With DFT (PBEsol), we obtain for Mn<sub>4</sub>FeRh<sub>7</sub>Si<sub>4</sub> [P-43m] a theoretical E<sub>g</sub> of 0.00 eV. Calculations on Se substituting for Br in Cs2PtCl2Br2 [Pmm2] (1 in 8) with DFT (PBEsol) yield a total magnetization of the cell of 1 μB and a largest atomic spin magnetic moment of 0.350 μB. With r2SCAN+rVV10, we obtain for Sn substituting for Co in CoPt3 [Pm-3m] (1 in 8) an electronic density of states near the Fermi level (within about 0.4 eV) of 0.782 states/eV per atom, a spin polarization near E<sub>F</sub> of -15.21 %, a total magnetization of the cell of 21.03 μB and a largest atomic spin magnetic moment of 2.288 μB. With HSE12s, we obtain for the (110) surface of Ra2TlTaO6 [Fm-3m] (6.0 Å film) a theoretical E<sub>g</sub> of 2.03 eV. With hybrid DFT (HSE06), we obtain for V<sub>As</sub> (q = 0) in a sheet of AsP (P-rich limit, 32-atom supercell) (remark: doubtful: it includes the strain energy of another functional's geometry) a defect formation energy of 3.46 eV. With r2SCAN+SOC, we obtain for Ta<sub>Zr</sub> (site 1 of 3) in Zr<sub>5</sub>Ga<sub>2</sub>C<sub>3</sub> [C2/m] (1 of 15 replaced) an electronic density of states near the Fermi level (within about 0.4 eV) of 0.293 states/eV per atom. Calculations on Ga<sub>B</sub> (next to 3 As and 1 P) in In<sub>3</sub>B<sub>3</sub>P<sub>5</sub>As [P3m1] (1 of 9 replaced) with hybrid DFT (HSE06) (remark: doubtful: the average over energy may be far from the value at the Fermi level itself, and can even change the other way) yield an electronic density of states near the Fermi level (within about 0.4 eV) of 0.026 states/eV per atom. Calculations on Ca<sub>2</sub>SF<sub>2</sub> [I4/mmm] with PET-MAD-S 1.6 (machine-learned potential) yield a volume of 16.6 Å^3/atom. With rMS-RPBEl, we obtain for the (110) surface of La3AuGa2 [P4/mmm] (7.9 Å film) (remark: doubtful: it includes the strain energy of another functional's geometry) a surface energy of 0.79 J/m2. Calculations on the (100) facet of UMn<sub>4</sub>P<sub>2</sub> [P4<sub>2</sub>/mnm] (d<sub>slab</sub> = 10.4 Å) with hybrid DFT (HSE06) (remark: doubtful: it includes the strain energy of another functional's geometry) yield a surface energy of 2.59 J/m2. With DFT (PBEsol), we obtain for Mn<sub>Mo</sub> in V<sub>2</sub>MoCr [Fm-3m] (1 of 8 replaced) an electronic density of states near the Fermi level (within about 0.4 eV) of 0.913 states/eV per atom. With DFT (PBEsol), we obtain for the (11-20) facet of W<sub>2</sub>RuIr<sub>4</sub>Cu [P3m1] (d<sub>slab</sub> = 6.8 Å) a surface energy of 3.37 J/m2. Calculations on Hf3Ir [Pm-3n] with DFT (PBEsol) yield a theoretical E<sub>g</sub> of 0.00 eV. With hybrid DFT (HSE06), we obtain for Sb<sub>Te</sub> in Pd<sub>2</sub>MnTe<sub>4</sub> [I4<sub>1</sub>/amd] (1 of 16 replaced) an electronic density of states near the Fermi level (within about 0.4 eV) of 0.453 states/eV per atom, a spin polarization near E<sub>F</sub> of -11.31 %, a total magnetization of the cell of 13.19 μB and a largest atomic spin magnetic moment of 4.082 μB. With DFT (PBEsol), we obtain for vanadium on the silicon site (site 1 of 2) in B<sub>3</sub>Si [Imma] (1 of 8 replaced) a substitution energy of 2.90 eV. With HSE06@PBE, we obtain for a two-dimensional crystal of ordered In<sub>0.5</sub>Ga<sub>0.5</sub>Se [P3m1] (1L) a theoretical E<sub>g</sub> of 2.33 eV. Calculations on the (111) facet of Ba<sub>2</sub>MgH<sub>6</sub> [Fm-3m] (d<sub>slab</sub> = 18.4 Å) with rev-vdW-DF2 (remark: doubtful: it includes the strain energy of another functional's geometry) yield a surface energy of 0.41 J/m2. With DFT (r2SCAN), we obtain for O<sub>i</sub> (q = 0) in V<sub>6</sub>WO<sub>12</sub> [R-3] (38-atom host supercell) an electronic density of states near the Fermi level (within about 0.4 eV) of 0.280 states/eV per atom, a spin polarization near E<sub>F</sub> of 98.76 %, a total magnetization of the cell of 22 μB and a largest atomic spin magnetic moment of 1.593 μB. Calculations on the (11-20) facet of CdGa<sub>2</sub>HfO<sub>6</sub> [P-3m1] (d<sub>slab</sub> = 3.4 Å) with DFT (PBEsol) yield a valence band maximum below the vacuum level of 6.70 eV. Calculations on Au<sub>Mo</sub> in layered hexagonal MgMoN<sub>2</sub> (1 of 8 replaced) with r2SCAN+D3(BJ) (remark: doubtful) yield a total magnetization of the cell of 0.250 μB and a largest atomic spin magnetic moment of 0.055 μB. Calculations on K2TlCl3 [Immm] with hybrid DFT (HSE06) yield an a of 4.523 Å, a unit cell dimension b of 6.399 Å and a unit cell dimension c of 13.61 Å. Calculations on the (010) facet of Ba<sub>3</sub>Al<sub>4</sub> [Immm] (d<sub>slab</sub> = 12.7 Å) with hybrid DFT (HSE06) yield a vacuum work function of 2.60 eV. Calculations on Ge<sub>Pb</sub> (site 2 of 2) in lead(II,IV) oxide [Pbam] (1 of 12 replaced) with hybrid DFT (HSE06) (remark: doubtful: it includes the strain energy of another functional's geometry) yield a substitution energy of 0.03 eV. Calculations on V<sub>Tl</sub> (q = 0) in Fr<sub>2</sub>TlTaO<sub>4</sub> [Imm2] (32-atom host supercell) with SCAN+rVV10 yield a theoretical widest DOS gap near the Fermi level E<sub>F</sub> of 2.646 eV and a theoretical occupied-unoccupied gap of 0.683 eV.